DFT results

We ran r2SCAN meta-GGA on Pb4S3O [Pm] (remark: doubtful: it includes the strain energy of another functional's geometry) and found that its enthalpy of mixing ΔH<sub>mix</sub> from the Pbcm end members PbO and PbS is 112.6 meV/atom.